Simulation summary

When an As self-interstitial in zinc-blende GaAs (F-43m, No. 216) (minimum-energy configuration at every charge state) is calculated with r2SCAN, the min eig(P_ij), elastic dipole tensor, q = +1, E_F − E_VBM = 0 (positive for expansion) is 9.9 eV, the middle principal elastic dipole moment at charge +1, Fermi level at VBM (sign convention: positive expands the crystal) is 10.8 eV and the P_1 in the +1 charge state for E_F = E_v (elastic dipole principal values ordered P_1 ≥ P_2 ≥ P_3, positive for dilatation of the crystal) is 21.7 eV. When atomic H on B-precovered Mo(110) (24.0 B/nm²) (surface cell area 1.75 nm²) is calculated with rev-vdW-DF2 (remark: the search may have missed a lower arrangement of the layer), the d(H_ads–B_surf), shortest is 1.20 Å. When substitutional C on Si sites at the (011) twin boundary of MnP-type NiSi (1 solute atom per 0.66 nm²) is calculated with PBEsol (remark: not checked against measurements), the solute segregation energy to the energetically preferred site from a substitutional site in bulk NiSi (negative if bound) is -0.37 eV. When As-for-Si substitution at the (114)[1-10] symmetric tilt grain boundary in WSi2 with the C11b structure (1 solute atom per 0.82 nm²) is calculated with RPBE (remark: not checked against measurements), the solute segregation energy to the energetically preferred site from a substitutional site in bulk WSi2 (negative if bound) is -0.61 eV. When the reaction O-H* + HfCp(NMe2)3 → O-Hf(C5H5)(NMe2)2* + HNMe2 (HfCp(NMe2)3 = (cyclopentadienyl)tris(dimethylamido)hafnium) at a full inhibitor layer of methanesulfonic acid (bound by MeSO3H + OH* → CH3SO3* + H2O; 3.4 per nm²) on amorphous SiO2 with 4.1 OH/nm² (1.45 nm² supercell) is calculated with HSE06-D3(BJ)//r2SCAN+rVV10 (remark: not checked against measurements; a spectator ligand has slipped on or left its metal; one patch of a glass that a learned potential made; the slab has a lower form), the ΔE_rxn (separated reactants → adsorbed products) is 0.66 eV and the reaction energy to the fully separated products, referenced to the separated reactants is 1.25 eV. We ran r2SCAN on heavily gallium-doped 4H-SiC (P6_3mc) with 0.781% silicon-site substitution (3.8×10²⁰ cm⁻³) (periodic array of neutral dopants, site beside 4 C (hexagonal), at the undoped r2SCAN lattice, a competing form, moved to the site beside 4 C (quasi-cubic), site symmetry 3m) (remark: not checked against measurements) and found that its energy relative to the preferred configuration with 3m site symmetry is 0.05 eV, its avg. NN bond length at the Ga atom is 1.998 Å, its smallest first-neighbour distance around gallium is 1.986 Å, its maximum nearest-neighbour distance of Ga is 2.002 Å and its displacement of the Ga atom from its ideal lattice site is 0.02 Å. We ran HSE06 on r2SCAN geometries on an In atom (neighbours O at 2.14, 2.16, 2.20, 2.25 and 2.45 Å; H at 1.80 Å; nearest metal Ga at 3.10 Å; 1.8 Å from the defect) at an O vacancy holding one H (charge -1; as H on metal; the missing O was bonded to 2 In and 1 Zn; nearest metals In at 2.0 Å, In at 2.1 Å, Zn at 2.7 Å, Zn at 3.5 Å and In at 3.6 Å) in reduced-density amorphous InGaZnO4 (ρ = 5.53 g cm⁻³) (remark: such values missed their lab check, which had only other elements; a learned potential made the glass; it may ionize in a larger cell; metals trap two of the electrons, and in HSE06 such forms are almost never as stable as charge +1) and found that its C_Q(¹¹⁵In) is -246 MHz and its electric-field-gradient (EFG) asymmetry η is 0.57. When the reaction O-H* + AlMe3 → O-AlMe2* + CH4 (AlMe3 = trimethylaluminium) at a full inhibitor layer of (dimethylamino)trimethylsilane (bound by SiMe3(NMe2) + H* → SiC3H9* + C2H7N; 2.7 per nm²) on amorphous Al2O3 with 7.2 OH/nm² (supercell area 1.11 nm², p_gas = 10 Pa) is calculated with transition-state theory on HSE06-D3(BJ)//r2SCAN+rVV10 (remark: not checked against measurements; one patch of a glass that a learned potential made; the slab has a lower form; with estimated vibrations), the log10 of the net turnover frequency in s⁻¹ at 150 °C, neglecting competing reactions is 1.1, the log10 of the net turnover frequency in s⁻¹ at 250 °C, neglecting competing reactions is 0.4 and the log10 of the net turnover frequency in s⁻¹ at 350 °C, neglecting competing reactions is 0.0.